DFT results

- Tm2PdAs in P21/m: r2SCAN bulk modulus 97 GPa
- monoclinic PdNiSi2 in P21/m, no. 11: PBEsol bulk modulus 178 GPa